* orthorhombic ordered GeS0.5Se0.5 in Pmn21: GLLB-SC effective mass of electrons 0.30 mₑ